Crystal	Case	Functional	Remark	Vertical ionization energy [eV]	Ionization energy (adiabatic) [eV]	Vertical electron affinity [eV]	EA (adiabatic) [eV]	Vertical detachment energy (VDE) of the anion [eV]
gaseous As(NMe2)2	name: bis(dimethylamido)arsenic	CCSD(T)//ωB97X-D3(BJ)	not checked against measurements	6.32	5.77	0.39	0.91	1.24